## gas-phase reaction SH2 → SH + H
PBE0-D3(BJ) results
remark: not checked against measurements
bond dissociation enthalpy at 298 K: 370.6 kJ/mol
reaction entropy at 298 K and 1 bar: 104 J/(mol K)

## gas-phase reaction TaF4(NMe2) → TaF3(NMe2) + F
r2SCAN-D4//PBE0-D3(BJ) results
bond dissociation enthalpy at 298 K: 590.1 kJ/mol

## gas-phase reaction PMe2(OiPr) → PMe2 + OiPr
CCSD(T)//PBE0-D3(BJ) results
remark: not checked against measurements
bond dissociation enthalpy at 298 K: 363.3 kJ/mol

## gas-phase reaction MoCl4(NH2) → MoCl3(NH2) + Cl
PBE0-D3(BJ) results
bond dissociation enthalpy at 298 K: 245.5 kJ/mol
reaction entropy at 298 K and 1 bar: 155 J/(mol K)

## the gas-phase reaction AlCl2(NH2) → AlCl(NH2) + Cl
ωB97M(2)//PBE0-D3(BJ) results
remark: not checked against measurements
bond dissociation enthalpy at 298 K: 493.4 kJ/mol

## gas-phase reaction InH2(OMe) → InH(OMe) + H
r2SCAN-D4//PBE0-D3(BJ) results
remark: not checked against measurements
bond dissociation enthalpy at 298 K: 278.4 kJ/mol

## the gas-phase reaction BMe2(NEt2) → BMe(NEt2) + Me
r2SCAN-D4//PBE0-D3(BJ) results
remark: not checked against measurements
bond dissociation enthalpy at 298 K: 393.1 kJ/mol

## gas-phase reaction Pt(CO)3(PH3) → Pt(CO)2(PH3) + CO
ωB97M-V//PBE0-D3(BJ) results
remark: not checked against measurements
bond dissociation enthalpy at 298 K: 55.9 kJ/mol
Gibbs energy of reaction at 298 K and 1 bar: 4 kJ/mol
Gibbs energy of reaction at 500 K and 1 bar: -32 kJ/mol
Gibbs energy of reaction at 700 K and 1 bar: -67 kJ/mol

## gas-phase reaction Hf(OH) → Hf + OH
PBE0-D3(BJ) results
remark: not checked against measurements; spin-orbit coupling is treated only roughly
bond dissociation enthalpy at 298 K: 520.7 kJ/mol
reaction entropy at 298 K and 1 bar: 106 J/(mol K)

## gas-phase reaction GeH2(NMe3) → GeH2 + NMe3
PBE0-D3(BJ) results
remark: not checked against measurements
bond dissociation enthalpy at 298 K: 120.4 kJ/mol
reaction entropy at 298 K and 1 bar: 151 J/(mol K)

## gas-phase reaction GeH3(NEt2) → GeH2(NEt2) + H
PBE0-D3(BJ) results
bond dissociation enthalpy at 298 K: 314.5 kJ/mol
reaction entropy at 298 K and 1 bar: 117 J/(mol K)

## gas-phase reaction HfCp2(NMe2)2 → HfCp2(NMe2) + NMe2
r2SCAN-D4//PBE0-D3(BJ) results
remark: not checked against measurements
bond dissociation enthalpy at 298 K: 285.9 kJ/mol